{"formula": "pristine hexagonal La2O3(0001)", "case": "surface O atom (bonded to 3 La, and to Si of the adsorbate; 0.4 Å above the adsorbate-free surface's top heavy atom) beside reacted SiMe3Cl (split into C3H9Si (on O) and Cl (on La)), coverage 0.83 per nm²", "xc": "r²SCAN ΔSCF on r²SCAN+rVV10 geometries", "remark": "its lab check passed, but had no case like this; the substrate's O line converged slowly; other products may be lower", "initial-state part of the O 1s shift (relative to the substrate's own line) [eV]": 1.24}
{"formula": "NbC", "sg": "Fm-3m", "case": "Ir migration by the vacancy mechanism, on Nb's site, paired with a vacancy of Nb", "xc": "optB86b-vdW on r²SCAN geometries", "remark": "not checked against measurements; activation energies built on it missed their lab check", "migration barrier (in all three dimensions) [eV]": 4.20, "top of the highest hop in which the guest moves (above the lowest guest-vacancy pair) [eV]": 2.31}
{"formula": "substrate-free ZrO2 film 6 cation layers thick, cut parallel to the (111) plane of the monoclinic P21/c crystal", "case": "bare, doped with 1 Si for Zr per 49 Å² cell, dopants in the outermost cation layer", "xc": "r²SCAN+rVV10", "remark": "not checked against measurements; the k-mesh can miss a band edge", "ionisation energy (face near the dopants) [eV]": 7.20, "ionisation energy (far face) [eV]": 6.87, "electron affinity (face near the dopants) [eV]": 3.23, "electron affinity (far face) [eV]": 2.90, "calculated band gap (counting any surface states) [eV]": 4.0}
{"formula": "Br adatom on Al-terminated Al3Ti(110) at an Br precoverage of 8.6 nm⁻²", "case": "1.4 nm² cell", "xc": "rev-vdW-DF2", "remark": "the surface itself rearranges; the layer rearranges into a lower form than its reference; an adsorbed state may be short-lived; the layer has a lower arrangement that the search missed; may include a further rebuilding of the surface", "net Bader charge on the adsorbate [e]": -0.76, "work function change on adsorption [eV]": 0.26, "highest harmonic wavenumber of the adsorbate [cm-1]": 161}
{"formula": "the reaction Hf(CH2)(CH3)Cp2* → Hf(CH3)Cp2* + CH2* on Hf/N-terminated HfN(100)", "xc": "RPBE//rev-vdW-DF2", "activation barrier from the adsorbed reactant [eV]": 1.72}
{"formula": "clean (110) surface of tantalum", "case": "Si atom (in SiH; bonded to H, and to 4 Ta of the surface) of the adsorbed product of the step SiH3* → SiH2* + H* (earlier: SiH4 dissociates at its bond to H), coverage 0.81 per nm²", "xc": "PBEsol ΔSCF on r²SCAN+rVV10 geometries", "remark": "its lab check passed, but had no case like this; the product may have lower forms", "core-level Si 2p3/2 binding energy (from the Fermi level, calibrated to one measured line) [eV]": 98.95}
{"formula": "(101)-oriented alpha-cristobalite SiO2 with 4.9 Q3 Si-OH surface sites per nm²", "case": "band of the Ge-O stretch of OH bonded to Ge (one mode per cell) at the reacting site before the step Ge-O-H* + Hf(NMe2)4 → Ge-O-Hf(NMe2)3* + HNMe2 (earlier: GeCl4 binds at O-H and loses Cl as HCl, then H2O replaces the grafted group's Cl with OH, releasing HCl (three times)), 1.6 nm² cell", "xc": "DFT-PBEsol", "remark": "not checked against measurements", "infrared intensity (per cell, field normal to the surface) [km/mol]": 0.2}
{"formula": "SiO2 on (110)-oriented Si", "case": "Si atom (bonded to 1 O at 1.72 Å, 1 H at 1.73 Å and 3 Si at 2.32 to 2.36 Å; bonded to the added H; 1.2 Å into the Si from the interface) at interstitial H (charge -1; 2.6 Å into the Si from the interface) in a stack", "xc": "PBEsol ΔSCF on HSE06 geometries", "remark": "atoms' shifts narrowly missed their lab check; one small model of the interface; the frozen core made Si's shifts 12% too large in test molecules", "core-level Si 2p binding-energy shift (relative to the mean line inside the Si without the defect) [eV]": -0.19, "initial-state part of the Si 2p shift (relative to the mean line inside the Si without the defect) [eV]": -0.47, "final-state (screening) part of the Si 2p shift (relative to the mean line inside the Si without the defect) [eV]": 0.28}